DFT results

Pb2FeSe2Te (P3m1) by PBE (remark: doubtful: it includes the strain energy of another functional's geometry) → formation energy per atom -0.20 eV/atom
NaSbSe₂ (Pmmn, No. 59) by MACE-MPA-0 (machine-learned potential) → formation energy per atom -0.63 eV/atom
AuBiPCl (R3m) by rVV10 → formation energy per atom -0.12 eV/atom
L10 CoPt, 1 + 1 superlattice by PET-OMat-S (machine-learned potential) → formation energy per atom -0.09 eV/atom
TiWCo₄Al₂ (P4/mmm, No. 123), 1 + 1 superlattice by rSCAN (remark: doubtful: it includes the strain energy of another functional's geometry) → formation energy per atom -0.35 eV/atom
Y4AlInN6 (Pmmn), 2 + 2 superlattice by PBE → formation energy per atom -1.16 eV/atom
YScIn₂Al₂N₆ (P3m1, No. 156), 1 + 1 superlattice by PBEsol → formation energy per atom -0.93 eV/atom
Hf3O (P6322) by PBEsol (remark: doubtful) → formation energy per atom -1.46 eV/atom